Computed values

[HSE06] Y₁.₇₉₂Sc₀.₂₀₈O₃ (space group Ia-3, No. 206), random substitutional alloy: theoretical bandgap = 5.65 eV